{"formula": "Y3RuAl3Si2", "sg": "P-62m", "xc": "r²SCAN", "volume [Å^3/atom]": 19}